Simulation summary

When Hg2CdMg2S2Te3 (space group Cm) is calculated with r2SCAN (remark: doubtful: it includes the strain energy of another functional's geometry), the energy of mixing from Cd3Hg2S2Te3 and Mg3Hg2S2Te3 in the Cm structure is -2.675 meV/atom.

We ran LDA on Hg2Cd2MgS2Te3 (space group Cm) and found that its energy of mixing from Cd3Hg2S2Te3 and Mg3Hg2S2Te3 in the Cm structure is -24.99 meV/atom.